First-principles data

formula; space group; case; theory; static relative permittivity; expt.
Cs1 O1 Rb1; F4̄3m; (001) in-plane biaxial strain of -1.5%, no out-of-plane cell relaxation; DFT (PBEsol); 12.0; -
dolomite (CaMgC₂O₆); -; -; DFT (PBEsol); 7.8; static permittivity 8 (dolomite)